| Crystal | Space group | Theory | Electronic DOS in a window of about ±0.2 eV centered on the Fermi energy [states/eV per atom] |
|---|---|---|---|
| PbSiSb₂ | P3m1 | r2SCAN | 0.226 |